First-principles data

We ran DFT-r2SCAN on HfNbO4 in P-421m and found that its E_form is -3.27 eV atom⁻¹.